Simulation summary

compound  symmetry  functional  result
beta-molybdenum monoboride(130) surface  -  DFT (r2SCAN)  work function 4.71 eV
triclinic Nb2ZrCl6  P-1  r2SCAN+rVV10  density 4.07 g cm⁻³; formation energy ΔEcp relative to the most competing phases 35 meV atom⁻¹; cohesive energy (E_coh) 4.70 eV atom⁻¹
trigonal Ta3Lu6C8  P-31m  DFT (r2SCAN)  E_form -0.64 eV atom⁻¹
orthorhombic Ag2TeO2F4  Pbcn  DFT (r2SCAN)  density 5.50 g cm⁻³; formation energy ΔEcp relative to the most competing phases 15 meV atom⁻¹; cohesive energy (E_coh) 3.27 eV atom⁻¹